Calculations on Ni_Al in 2H-aluminium nitride (charge -2, 1 unpaired electron, no free-carrier scattering, 1e20 defects/cm³, 300 K, relaxation-time approximation) with PBEsol (partly with r2SCAN force constants) + T-matrix and Boltzmann transport (remark: the same calculation in r2SCAN missed its lab check on dopants that give free carriers; the defect's scattering is probably a little low; leaves out scattering by the defect's spin or reorientation; sensitive to a small gap between the defect's levels) yield a phonon frequency (below which 50% of the heat is carried) of 4.2 THz and a phonon mean free path (below which 50% of the heat is carried) of 100 nm.

With r2SCAN meta-GGA, we obtain for substitutional N on the O site near the interface of Al2O3 on Al0.25Ga0.75N(0001) (2.8 Å into the amorphous Al2O3 from interface 1, the Ga face, (0001), of Al0.25Ga0.75N against Al2O3, at a site bonded to 4 Al) (remark: one site in one model; a metastable level in HSE06; the glass itself may hold the carrier; the same calculation in HSE06 missed its lab check) a transition level above valence band of Al0.25Ga0.75N (0/-1) of 0.35 eV.